Calculated properties

CH2CCHC(ads) on IrAl(110) with Al/Ir termination
functional: rev-vdW-DF2
minimum bond length from adsorbed-species carbon to surface iridium: 2.02 angstrom
minimum bond length from adsorbed-species carbon to surface aluminum: 2.02 angstrom
d_max(C-C) within the adsorbate: 1.49 angstrom
longest carbon-hydrogen bond length in the adsorbate: 1.10 angstrom

gas-phase reaction RuO2I2⁻ → RuO2I + I⁻
functional: ωB97M-V//ωB97X-D3(BJ)
remark: not checked against measurements
energy change on dissociation at 0 K: 1.95 eV

solid Zn(C14H24N)(Et) (C14H24N has SMILES Cc1c(C)c(C)[c-](CCCN(C)C)c1C), molecular crystal, space group Pna21, 4 formula units per primitive cell
functional: r2SCAN-D4//rev-vdW-DF2
remark: the same calculation in rev-vdW-DF2 missed its lab check on differences between like compounds; the molecule's bonding changes as it leaves the crystal
vibrationless sublimation energy Δ_subE at 0 K: 109.2 kJ/mol
heat of sublimation at 298 K (approximated as static energy − 2RT): 104.2 kJ/mol
dispersion component (D4) of the static energy of sublimation: 66.7 kJ/mol

copper interstitial in amorphous GeS2, total charge -1, E_F halfway between the band edges, sample mean over cells with the metal at each cell's lowest-energy site
functional: DD-PBE0 on r2SCAN geometries
remark: not checked against measurements; a learned potential made the glass; the guest binds to a flaw of the glass in some cells
solution energy with a gas-phase Cu atom as reference: -3.53 eV

dissociation of SiCl3N(C(CH3)(NCH3))(CH3)* into Me-amd* and SiCl3* on the Ni-terminated δ-Ni2Si(100) surface (axes b < a < c), Me-amd: N,N'-dimethylacetamidinate
functional: rev-vdW-DF2
remark: this method missed its lab check; DFT didn't follow the whole path; further bonds break past the saddle
transition-state level on the energy profile, with the gas-phase reactant as zero: -1.11 eV

clean Ge(001)-2×1, reaction BH3(g) → BH2* + H* (dissociative adsorption) at neighbouring atoms of two dimers in one row (bare Ge and bare Ge), 2.56 nm² cell
functional: transition-state theory on r2SCAN+rVV10
remark: this method missed its lab check on barriers
log10 k (s⁻¹) for barrier crossing from the adsorbed state, 300 °C: 7.2
log10 k (s⁻¹) for barrier crossing from the adsorbed state, 400 °C: 8.1
log10 k (s⁻¹) for barrier crossing from the adsorbed state, 500 °C: 8.8

SiH2OH* fragmentation step giving SiH2* + OH* on an Ru(0001) slab
functional: rev-vdW-DF2
remark: the barrier may be far too high, as the path may not begin at the reactant's lowest pose
oxygen-silicon distance in the activated complex (bond being broken): 2.73 angstrom
abs(ν_imag) at the TS, rigid slab: 77 cm^-1
transition-state net Bader charge of the adsorbate: -0.09 e
zero-point vibrational energy correction to the forward reaction barrier: 0.01 eV

ordered Hf0.5Zr0.5O2 (space group #7), C–N complex (C_O–N_O), polar orthorhombic phase, Hf and Zr in alternate (001) planes, charge +1, on the O site with 2 Hf at 2.12 to 2.24 Å and 2 Zr at 2.15 to 2.26 Å and the O site with 2 Hf at 2.13 to 2.25 Å and 2 Zr at 2.13 to 2.26 Å, atom: C with 1 N at 1.32 Å, 2 Zr at 2.20 to 2.23 Å and 2 Hf at 2.52 to 2.88 Å, part of the defect
functional: r2SCAN ΔSCF
remark: such values missed their lab check
C 1s XPS chemical shift vs. C on the O site (q = -2): 4.72 eV
initial-state C 1s binding-energy shift with respect to the C_O defect with charge -2: 4.33 eV
core-hole screening contribution to the C 1s binding-energy shift with respect to substitutional C_O with charge -2: 0.39 eV

unsupported 6-cation-layer (001) slab cleaved from ferroelectric o-HfO2 (Pca21), polar c axis, bare surfaces, positive and negative faces defined by the polarization before relaxation
functional: HSE06 on r2SCAN+rVV10 geometries
remark: not checked against measurements; the film left that phase as it relaxed, and what it became depends on the search
slab energy in excess of the bulk crystal divided by the total area of both surfaces: 1.376 J m⁻²
energy with respect to the bulk monoclinic (P21/c) phase: 447.5 meV per cation
vacuum level on the side the polarization points toward minus that on the opposite side: 0.00 eV

amorphous phase of In-Ga-Zn-O with 1:1:2 cation stoichiometry, Zn atom (bonded to 4 O at 1.97 to 2.09 Å), undefected host, quenched structure no. 2
functional: r2SCAN with semicore states
remark: such values missed their lab check; a learned potential made the glass
electric quadrupole interaction constant C_Q(⁶⁷Zn): -22.1 MHz

gas-phase dissociative ionization e⁻ + SnMe(vinyl) → SnMe + C2H3⁺ + 2 e⁻
functional: ωB97M-V//ωB97X-D3(BJ)
remark: not checked against measurements
0 K thermochemical limit for the reaction: 11.23 eV

gas-phase ion-pair process e⁻ + Ni(PF3)4 → Ni(PF3)3⁺ + PF3⁻ + e⁻
functional: PBE0-D3(BJ)//ωB97X-D3(BJ)
remark: not checked against measurements; the double hybrid and the other functionals disagree
0 K thermochemical limit for the reaction: 9.54 eV

gas-phase dissociative electron attachment e⁻ + nBuOH → CH3CH2CH2CHOH⁻ + H, parent molecule: 1-butanol
functional: ωB97M-V//ωB97X-D3(BJ)
remark: not checked against measurements
0 K thermochemical limit for the reaction: 4.10 eV

parallel bilayer of ZrSe2 on GaSe midway between AbbA BcA and AbbA CaB stacking, stacking listed bottom to top, anions in uppercase, layers strained to a common in-plane lattice constant
functional: HSE06-D3(BJ) on r2SCAN+rVV10 geometries
remark: not checked against measurements; sensitive to the layer spacing, which this method didn't relax
E_rel vs. AbbA BcA stacking: 30.62 meV per unit cell

hydrogenated amorphous silicon carbonitride (a-SiCN:H, 21 at.% H, Si46N32C26H28 cell), one NH3 molecule, one amorphous cell, at its Si11C5N6 ring bottleneck, nearest atom 1.79 Å from the center in the gas-free matrix, minimum penetrant–matrix distance H–N 1.85 Å
functional: rev-vdW-DF2 on r2SCAN+rVV10 geometries
remark: not checked against measurements; the glass is a bond-switching model; for the intact gas, which may also react with the glass; counted from a lower form of the glass
overall diffusion barrier along the optimal minimum-energy path (MEP) through the glass, referenced to the lowest-energy site: 2.10 eV

TS2 of the aqueous SiF3-OSi(OH)F2 + F⁻ reaction (Si–O cleavage, cluster model of SiO2), 3 further explicit waters, etchant at 1 mol/L, associative path; at this point: Si-F forms and H transfer
functional: B3LYP-D4/C-PCM
d(Si–O) for the bond to the leaving group: 1.722 angstrom
abs(ν_imag): 164 cm^-1
forming Si–F bond distance: 2.183 angstrom
attack angle relative to the bond to the leaving group: 85 degrees